Calculated properties

Q: What does DFT (r2SCAN) give for Sr7Zr(BO3)6 (R-3)?
A: The bulk modulus B0 is 44 GPa.

Q: What does r²SCAN+rVV10 give for the (211) surface of B2 IrAl (Pm-3m)?
A: The specific surface energy is 2.67 J m-2.

Task: estimate the G0W0 from HSE06 with spin-orbit coupling result for Au2InGaO4 (P-3m1) (start: HSE06).
Answer: theoretical energy gap 1.41 eV

Experiment gives BiFeO3 (R3c) an ordered moment of 3.75 μB (for Fe). Experiment gives BiFeO3 (rhombohedral R3c) a saturation magnetisation of 0.0149 T (film, 298 K, weak ferromagnetism, maximum field 30 kOe, substrate contribution subtracted, magnetic hysteresis loop).
Task: estimate the r²SCAN+U result for β-BiFeO₃.
Answer: site magnetic moment (max.) 3.95 μ_B, magnetisation μ0M 0.00 T and energy change from FM to the most stable non-FM ordering -197 meV per magnetic atom

Q: What does r²SCAN+rVV10 give for AsHgS₃Tl (Cmce, No. 64)?
A: The bulk modulus B0 is 28 GPa.

Q: What does DFT (r2SCAN) give for the Ni₅Ta (131) surface (Cmmm, No. 65) (spin-unpolarized)?
A: The electron work function is 4.98 eV.

Q: What does DFT (r2SCAN) give for the (112) surface of Ni5Si2 (P4/mmm)?
A: The r2SCAN molecular adsorption energy of H₂O is -0.58 eV.

Measurements on BaHf0.5Ti0.5O3 (alloy, amorphous) find a static permittivity of 18 (film, at 100 kHz, as deposited at 400 C, approximate, capacitance-voltage).
Task: estimate the DFT (r2SCAN) result for ordered BaHf₀.₅Ti₀.₅O₃ (Fm-3m, No. 225).
Answer: static dielectric constant 86.3

Task: estimate the r²SCAN+U result for BaCu₃O₄ (Cmmm, No. 65).
Answer: theoretical energy gap 1.31 eV

Task: estimate the DFT (r2SCAN) result for the Cu₂Dy₃Ga₃ (021) surface (Cmcm, No. 63).
Answer: specific surface energy 1.36 J m-2

Q: What does DFT (r2SCAN) give for La2Ni4GaSi3 (P-4m2)?
A: The ρ is 6.76 g/cm^3, the energy above the convex hull of competing phases is 14 meV per atom, the energy of cohesion is 5.06 eV per atom and the density of states at the Fermi level is 0.68 per eV per atom.

Q: What does the study of a defect (r²SCAN+rVV10, against HSE06's band edges, with one trapped carrier's self-interaction removed) give for K on Sr's site in Sr2(O2)F2 (C2/m)?
A: The formation energy of the defect with the Fermi level at mid-gap, under growth conditions that favour it is -0.49 eV.

Q: What does r²SCAN+U give for CrDyO₄ zircon?
A: The bulk modulus B0 is 144 GPa.

Task: estimate the DFT (r2SCAN) result for C₂₇N₂₇Ti₅₃Y (P1, No. 1).
Answer: net spin moment 0.00 μB/atom

Q: What does DFT (r2SCAN) give for PtSi₂Zr₂ (Immm, No. 71)?
A: The volume is 16.9 Å³/atom.

Task: estimate the hybrid DFT (HSE06) result for CaBi4O9 (P2/c).
Answer: theoretical energy gap 2.19 eV

Task: estimate the r²SCAN+rVV10 result for As₂CuIn₃Se₂ (P-4m2, No. 115) (face: (1 1 4)).
Answer: average surface energy of the equilibrium crystal shape 0.55 J m-2, area fraction of the dominant facet family in the Wulff shape 34 %, equilibrium morphology flatness 1.76, equilibrium crystal shape (ECS) elongation 1, sphericity of the equilibrium crystal shape 0.88 and formation energy of a 5 nm nanoparticle -0.316 eV per atom

Q: What does DFT (r2SCAN) give for Ga₂MgN₄Sn (Pc, No. 7)?
A: The volume is 12.6 Å³/atom.

Q: What does HSEsol give for Cd₈GeOSb₁₄Si₈ (C2, No. 5) (spin-unpolarized)?
A: The volume is 28.4 Å³/atom.

Q: What does DFT (r2SCAN) give for the D019 GaMn₃ (30-31) surface?
A: The electron work function is 4.28 eV.

Q: What does hybrid DFT (HSE06) give for C₇S₈SiY₁₆ (P-1, No. 2)?
A: The formation enthalpy is -1.44 eV per atom.

Q: What does a hydrogen-like model (on r²SCAN+rVV10's band mass) give for interstitial H in NbRhSn (F-43m) (remark: a hydrogen-like estimate)?
A: The depth of the donor charge transition level from the CBM is 0.00 eV and the ionization energy of the deepest defect level, measured from the nearer band edge is 0.00 eV.

Task: estimate the DFT (r2SCAN) result for Be15GaSn16P32 (P-4).
Answer: net spin moment 0.00 μB/atom

Q: What does DFT (r2SCAN) give for the (211) surface of AuCu3-type ScIn3 (Pm-3m)?
A: The electron work function is 3.96 eV.

Q: What does r²SCAN+rVV10 give for Ba3Pt2O7 (Cc) (remark: the magnetic order is undecided)?
A: The net spin moment is 0.08 μB/atom.

Q: What does DFT (r2SCAN) give for the (131) surface of ScMg5 (Cmmm)?
A: The specific surface energy is 0.84 J m-2.

Q: What does DFT (r2SCAN) give for the (001) surface of SmNiSi3 (Cmmm) (no spin)?
A: The specific surface energy is 1.72 J m-2.

Q: What does band alignment (HSE06, as a correction to r²SCAN+rVV10) give for the ordered ZnSn₀.₅Ge₀.₅P₂ (110) surface (I-4, No. 82) (remark: about 0.4 eV less on a face of like energy)?
A: The E(O₂/H₂O) − EV (HSE06, pH 7) is 0.40 eV.

Q: What does r²SCAN+rVV10 give for ordered Mg₀.₇₅Cd₀.₂₅S (I-42m, No. 121)?
A: The volume is 23.1 Å³/atom.

Task: estimate the r²SCAN+rVV10 result for InTi₂V (P4/mmm, No. 123) (face: (1 0 2)).
Answer: {102} Wulff area fraction 6 %

Q: What does r²SCAN+rVV10 give for the CdInPS (11-20) surface (R3m, No. 160)?
A: The IP is 5.78 eV.

Q: What does hybrid DFT (HSE06) give for Y2Si3O3N4 (P-421m)?
A: The theoretical energy gap is 4.11 eV.